Simulation summary

formula  case  method  remark  standard redox potential (vs. SHE) [V]
aqueous half-reaction [Co(C3H4N2)(H2O)5]³⁺ + e⁻ ⇌ [Co(C3H4N2)(H2O)5]²⁺  ligand, in any protonation state: imidazole  r2SCAN-D4/SMD//B3LYP-D4 with no outer waters and a literature proton hydration energy  the same calculation in ωB97M-V/SMD missed its lab check; the method's mean absolute error on like measurements is 0.26 V; a ligand is largely a radical, so the oxidation state is only formal; a species may have a lower form  2.07
aqueous half-reaction [IrCl6]²⁻ + e⁻ ⇌ [IrCl6]³⁻  -  PBE0-D3(BJ)/SMD//B3LYP-D4 with no outer waters and a literature proton hydration energy  the same calculation in ωB97M-V/SMD missed its lab check; the method's mean absolute error on like measurements is 0.38 V  0.32
aqueous half-reaction [CeF3(H2O)5]⁺ + e⁻ ⇌ [CeF3(H2O)3] + 2 H2O  -  PBE0-D3(BJ)/SMD//B3LYP-D4 with 12 explicit outer waters  the method's mean absolute error on like measurements is 0.19 V  1.35
aqueous half-reaction [CoCl4(H2O)2]⁻ + e⁻ ⇌ [CoCl4]²⁻ + 2 H2O  -  PBE0-D3(BJ)/SMD//B3LYP-D4 with no outer waters and a literature proton hydration energy  the same calculation in ωB97M-V/SMD missed its lab check; the method's mean absolute error on like measurements is 0.38 V; a closed shell was kept, though an open one is lower; a structure keeps a stray imaginary mode  2.31